DFT results

| crystal | symmetry | method | remark | enthalpy of formation [eV atom⁻¹] |
|---|---|---|---|---|
| TaRhPdAg | Pmmm | TPSS | doubtful: it includes the strain energy of another functional's geometry | -0.12 |
| CaMgZnWO6 | R3 | GGA-PBEsol | - | -2.37 |
| GeBi2S2Te2 | No. 160 | rVV10 | - | -0.31 |
| LaPtZn | No. 187 | HSE | - | -0.94 |
| Sr2AgAs | No. 166 | r²SCAN | - | -0.81 |
| TiWPtAl3 | No. 38 | DFT-LDA | doubtful: it includes the strain energy of another functional's geometry | -0.49 |
| MoV2TaC4 | R3m | r²SCAN | - | -0.43 |
| SnSi2CGe2 | No. 44 | optB88-vdW | - | 0.42 |